formula  case  method  remark  result
oxygen-vacancy–nitrogen complex near the amorphous SiO2/amorphous InGaZnO4 interface (model no. 2)  in the amorphous SiO2, 1.8 Å away from interface 2  HISS  one site in one model; not checked against measurements  passivation reaction energy at the midgap Fermi level of amorphous InGaZnO4, chemical potential set by N2 molecules (negative if exothermic) 3.48 eV; passivation energy relative to NH3 less 3/2 H2, EF at midgap of amorphous InGaZnO4 (negative if exothermic) 4.71 eV
Al2O3 (amorphous, 7.2 surface OH per nm²)  Cl atom (bonded to Si; Cl-Si 2.03 Å; one of 4 alike) of intact adsorbed Si2Cl6, 0.90 nm⁻² coverage  r2SCAN ΔSCF on r2SCAN+rVV10 geometries  its lab check passed, but had no case like this; one small patch, and a learned potential made the glass; the surface is metastable, as it has a lower form; a bond of the surface opens  Cl 2p3/2 core ionization energy (relative to the vacuum level of the surface with no adsorbate, calibrated using one experimental peak) 204.80 eV
a 6-atom Ag cluster on bare ZrN(100)  lowest form found, unreacted with the surface  r2SCAN+rVV10  this method missed its lab check; a larger cell may hold a lower, longer shape; the program warned about an electronic state  energy required to detach a single atom from the cluster onto the bare surface as an isolated adatom 0.67 eV
BC adsorbed on Al-terminated γ-TiAl(110)  -  rev-vdW-DF2  this method missed its lab check  energy of formation from BH3(g), CH4(g) and H2(g) 0.28 eV